Simulation summary

| Formula | Space group | Theory | Mean electron effective mass [electron masses] |
|---|---|---|---|
| AsPO2F6 | P-1 | r2SCAN+D3(BJ) | 1.14 |